DFT results

1. HfZrSSe3 in P3m1, I substituting for S (next to 3 Zr), 1 in 6: MS-B86bl (remark: doubtful: the moment doesn't fit the electron count, so bands are partly filled on this k-mesh) net spin magnetization integrated over the cell 0.601 μ_B, maximum atom-resolved spin moment 0.112 μ_B
2. manganese disulfide, iron atom occupying a manganese lattice site (Fe<sub>Mn</sub>) in a sheet, doped with 14.3% iron: DFT-LDA net spin magnetization integrated over the cell 16 μ_B, maximum atom-resolved spin moment 2.449 μ_B
3. Ga<sub>3</sub>As<sub>2</sub>Sb in R3, no. 146, neutral gallium vacancy defect (Vac<sub>Ga</sub>) (site 1 of 4), 24-atom simulation cell: PBE0 (remark: doubtful) net spin magnetization integrated over the cell 0.250 μ_B, maximum atom-resolved spin moment 0.053 μ_B
4. Mg<sub>2</sub>FeTaO<sub>6</sub> in R3, no. 146, ruthenium atom occupying an iron lattice site (Ru<sub>Fe</sub>), 1/4 substitution: r2SCAN meta-GGA (remark: not the ground state) net spin magnetization integrated over the cell 16 μ_B, maximum atom-resolved spin moment 3.988 μ_B
5. BaCo3NiO8 in R-3m, Cu substituting for Ni, 1 in 4: r²SCAN+rVV10 net spin magnetization integrated over the cell 7 μ_B, maximum atom-resolved spin moment 0.982 μ_B
6. reidite (zirconium silicate), gold atom occupying a zirconium lattice site (Au<sub>Zr</sub>), doped with 25% gold: WC net spin magnetization integrated over the cell 1 μ_B, maximum atom-resolved spin moment 0.393 μ_B
7. YSc<sub>5</sub>N<sub>6</sub> in P4/mmm, no. 123, neutral scandium vacancy defect (Vac<sub>Sc</sub>) (site 2 of 3), 48-atom simulation cell: AM05 net spin magnetization integrated over the cell 0.993 μ_B, maximum atom-resolved spin moment 0.133 μ_B
8. Ti2Pt2InBi in Fdd2, Au substituting for Pt, 1 in 8: GGA-PBEsol (remark: doubtful) net spin magnetization integrated over the cell 0.256 μ_B, maximum atom-resolved spin moment 0.042 μ_B
9. In<sub>5</sub>GaP<sub>6</sub> in P3m1, no. 156, neutral indium vacancy defect (Vac<sub>In</sub>) (site 3 of 5), 36-atom simulation cell: r2SCAN meta-GGA (remark: doubtful) net spin magnetization integrated over the cell 0.998 μ_B
10. FeCoNi<sub>2</sub>B<sub>2</sub> in Cm, no. 8, iridium atom occupying a cobalt lattice site (Ir<sub>Co</sub>), 1/6 substitution: HISS (remark: doubtful) net spin magnetization integrated over the cell 29.43 μ_B
11. YSc<sub>2</sub>N<sub>3</sub> in Pmmn, no. 59, carbon atom occupying a nitrogen lattice site (C<sub>N</sub>) (next to 4 Sc and 2 Y), doped with 8.33% carbon: r2SCAN meta-GGA (remark: doubtful: the moment doesn't fit the electron count, so bands are partly filled on this k-mesh) net spin magnetization integrated over the cell 0.529 μ_B, maximum atom-resolved spin moment 0.247 μ_B
12. MgLa<sub>2</sub>SiO<sub>6</sub> in R-3, no. 148, copper atom occupying a magnesium lattice site (Cu<sub>Mg</sub>), 1/7 substitution: r2SCAN meta-GGA net spin magnetization integrated over the cell 1 μ_B, maximum atom-resolved spin moment 0.693 μ_B
13. InGaAlP<sub>3</sub> in P1, no. 1, neutral phosphorus self-interstitial (P<sub>i</sub>), 24-atom simulation cell: HSE12s (remark: doubtful) net spin magnetization integrated over the cell 0.500 μ_B, maximum atom-resolved spin moment 0.104 μ_B
14. triclinic CuWO4 in P-1, Cr substituting for W, 1 in 4: GAM (remark: not the ground state; doubtful: the moment doesn't fit the electron count, so bands are partly filled on this k-mesh) net spin magnetization integrated over the cell 1.118 μ_B, maximum atom-resolved spin moment 0.227 μ_B
15. FrNaH<sub>2</sub> in P4/nmm, no. 129, neutral hydrogen vacancy defect (Vac<sub>H</sub>) (4-fold site), 32-atom simulation cell: r2SCAN meta-GGA net spin magnetization integrated over the cell 1 μ_B, maximum atom-resolved spin moment 0.016 μ_B
16. Hf<sub>2</sub>ZrSiC<sub>4</sub> in P3m1, no. 156, boron atom occupying a silicon lattice site (B<sub>Si</sub>), 1/4 substitution: optB86b-vdW net spin magnetization integrated over the cell 0.998 μ_B, maximum atom-resolved spin moment 0.215 μ_B
17. TlHgInCl6 in P312, neutral Cl interstitial, 27-atom cell: r2SCAN meta-GGA net spin magnetization integrated over the cell 1 μ_B, maximum atom-resolved spin moment 0.528 μ_B
18. Ba<sub>4</sub>O<sub>3</sub> in P-43m, no. 215, cesium atom occupying a barium lattice site (Cs<sub>Ba</sub>), 1/16 substitution: GGA-PBEsol (remark: doubtful: the moment doesn't fit the electron count, so bands are partly filled on this k-mesh) net spin magnetization integrated over the cell 0.782 μ_B, maximum atom-resolved spin moment 0.016 μ_B
19. ordered Hf<sub>0.5</sub>Zr<sub>0.5</sub>SnSe<sub>4</sub> in P-3m1, no. 164, iodine atom occupying a selenium lattice site (I<sub>Se</sub>) (site 2 of 4), 1/24 substitution: rev-vdW-DF2 (remark: doubtful) net spin magnetization integrated over the cell 0.085 μ_B, maximum atom-resolved spin moment 0.006 μ_B
20. RbAgPtF<sub>6</sub> in P312, no. 149, oxygen atom occupying a fluorine lattice site (O<sub>F</sub>), doped with 16.7% oxygen: vdW-DF-cx net spin magnetization integrated over the cell 1 μ_B, maximum atom-resolved spin moment 0.362 μ_B
21. In2HfSe3 in P21/m, neutral Hf interstitial, 48-atom cell: optPBE-vdW (remark: doubtful: the moment doesn't fit the electron count, so bands are partly filled on this k-mesh) net spin magnetization integrated over the cell 0.716 μ_B, maximum atom-resolved spin moment 0.172 μ_B
22. Na<sub>2</sub>LiTlCl<sub>6</sub> in R3, no. 146, neutral sodium on the thallium site (Na<sub>Tl</sub>), 40-atom simulation cell: GGA-PBEsol net spin magnetization integrated over the cell 2 μ_B, maximum atom-resolved spin moment 0.438 μ_B
23. BaSn<sub>2</sub>O<sub>3</sub> in Pnna, no. 52, neutral tin vacancy defect (Vac<sub>Sn</sub>), 24-atom simulation cell: GGA-PBEsol (remark: doubtful) net spin magnetization integrated over the cell 0.333 μ_B, maximum atom-resolved spin moment 0.068 μ_B
24. orthorhombic perovskite strontium zirconate in Pnma, no. 62, germanium atom occupying an oxygen lattice site (Ge<sub>O</sub>) (site 1 of 2), 1/24 substitution: r2SCAN meta-GGA net spin magnetization integrated over the cell 2 μ_B, maximum atom-resolved spin moment 0.717 μ_B
25. wolframite-type MgWO4 in P2/c, Na substituting for Mg, 1 in 4: r2SCAN meta-GGA net spin magnetization integrated over the cell 1 μ_B, maximum atom-resolved spin moment 0.412 μ_B
26. cubic indium germanate, ruthenium atom occupying a germanium lattice site (Ru<sub>Ge</sub>), 1/8 substitution: BEEF-vdW net spin magnetization integrated over the cell 1.999 μ_B
27. Rb2Sb2Al2O7 in P-3m1, F substituting for O (5-fold site), 1 in 14: r²SCAN+D4 net spin magnetization integrated over the cell 1.002 μ_B, maximum atom-resolved spin moment 0.310 μ_B
28. wurtzite-stannite MgCu<sub>2</sub>SiS<sub>4</sub>, bromine atom occupying a sulfur lattice site (Br<sub>S</sub>) (site 2 of 3), 1/16 substitution: GGA-PBEsol net spin magnetization integrated over the cell 1 μ_B, maximum atom-resolved spin moment 0.241 μ_B
29. Sn<sub>4</sub>PtS<sub>10</sub> in P-3m1, no. 164, phosphorus atom occupying a sulfur lattice site (P<sub>S</sub>) (site 3 of 5), 1/30 substitution: rVV10 net spin magnetization integrated over the cell 1 μ_B, maximum atom-resolved spin moment 0.355 μ_B
30. ordered In<sub>0.5</sub>Ga<sub>0.5</sub>Se in Pmma, no. 51, mercury atom occupying an indium lattice site (Hg<sub>In</sub>), 1/8 substitution: rVV10 (remark: doubtful: the moment doesn't fit the electron count, so bands are partly filled on this k-mesh) net spin magnetization integrated over the cell 0.551 μ_B, maximum atom-resolved spin moment 0.035 μ_B
31. MgTl<sub>2</sub>SiSe<sub>4</sub> in I-42m, no. 121, bismuth atom occupying a selenium lattice site (Bi<sub>Se</sub>), 1/16 substitution: r2SCAN meta-GGA net spin magnetization integrated over the cell 1 μ_B, maximum atom-resolved spin moment 0.294 μ_B
32. CoTeI, neutral tellurium on the iodine site (Te<sub>I</sub>) in a sheet, 36-atom simulation cell: GGA-PBEsol (remark: doubtful: the moment doesn't fit the electron count, so bands are partly filled on this k-mesh) net spin magnetization integrated over the cell 0.741 μ_B, maximum atom-resolved spin moment 0.163 μ_B